Computed values

| Compound | Case | Functional | Remark | Result |
|---|---|---|---|---|
| atomic F adsorbed on Si/Ti-terminated Ti5Si3(0001) | - | optB88-vdW//rev-vdW-DF2 | the same calculation in rev-vdW-DF2 missed its lab check on binding energies; the program warned about an electronic state | harmonic free energy of adsorption at 10 Pa (200 °C) -5.41 eV; harmonic free energy of adsorption at 10 Pa (300 °C) -5.20 eV; harmonic free energy of adsorption at 10 Pa (400 °C) -4.98 eV |
| amorphous InGaZnO4 of low density (5.24 g/cm³) | Ga atom (bonded to 4 O at 1.81 to 1.88 Å) (the 3rd highest in coupling of 4 such), defect-free, quenched sample 3 | HSE06 on r²SCAN geometries | such values missed their lab check; a learned potential made the glass | quadrupole coupling C_Q of ⁷¹Ga -12.4 MHz |
| Σ11 (441)/(-2-25)[1-10] asymmetric tilt grain boundary in rock-salt TiN | - | DFT-PBEsol | not checked against measurements | work of separation 3.40 J/m² |
| gas-phase dissociation ZnCl2(AsH3)⁻ → ZnCl(AsH3)⁻ (as loosely held pieces) + Cl | - | ωB97M-V//ωB97X-D3(BJ) | not checked against measurements | dissociation energy at 0 K 3.26 eV |
| clean Si(001)-2×1 | reaction Si3H8(g) → Si2H5* + SiH3* (dissociative adsorption; the two halves go to facing atoms of two dimer rows) at whichever two nearby dimer atoms give the lowest path (bare Si and bare Si), 2.36 nm² cell | transition-state theory on r²SCAN+rVV10 | this method missed its lab check on barriers; a lower path may exist; a state with two lone dangling bonds may have a lower, spin-polarized form; its electronic state is in doubt | log10 of the rate of crossing the barrier in s⁻¹ (from the gas at 1 Torr, per free site, 400 °C) -1.5; log10 of the rate of crossing the barrier in s⁻¹ (from the gas at 1 Torr, per free site, 600 °C) -0.8; log10 of the rate of crossing the barrier in s⁻¹ (from the gas at 1 Torr, per free site, 800 °C) -0.3; log10 of the rate of crossing the barrier in s⁻¹ (from the gas at 1 Torr, per free site, 1000 °C) 0.1; log10 of the rate constant of crossing the barrier in s⁻¹ (from the adsorbed state, 400 °C) 5.0; log10 of the rate constant of crossing the barrier in s⁻¹ (from the adsorbed state, 600 °C) 6.9 |
| wurtzite-type AlN with magnesium substituted on 16.7% and tin on 16.7% of the cation sites | fully relaxed, single Al32Mg8Sn8N48 SQS, single domain | r²SCAN+rVV10 | not checked against measurements | piezoelectric constant e33 1.55 C/m²; piezoelectric constant e31 -0.64 C/m²; piezoelectric constant e15 -0.37 C/m²; piezoelectric constant e31,f of a clamped film -1.14 C/m² |
| alpha-quartz SiO2 | O self-interstitial (O_i), charge +1, spin 1/2, about C1 symmetry, nucleus: O with 1 O at 1.31 Å and 1 Si at 1.77 Å, part of the defect, 1.31 Å from the atom with the most spin | r²SCAN on HSE06 geometries | in a test radical the isotropic part was over 25% off the all-electron value | isotropic ¹⁷O hyperfine coupling a -63.3 MHz; axial ¹⁷O hyperfine coupling b (A∥ = a + 2b) -82.4 MHz |
| pristine Mo(110) | C atom (in C6H6N; bonded to H and 2 C, and to Mo of the surface; C-C 1.43 to 1.45 Å, C-surface Mo 2.39 Å) of the adsorbed product of the step aniline → NHPh* + H* (aniline dissociates at a bond to H), adsorbed at a surface density of 0.89 × 10¹⁴ per cm² | RPBE ΔSCF on r²SCAN+rVV10 geometries | not checked against measurements; the product may have lower forms | core-level C 1s binding-energy shift (relative to C bonded to H and 2 C in gaseous aniline, 1.39 and 1.40 Å from its heavy neighbours, after adding the adsorbate-free surface's work function) -0.81 eV |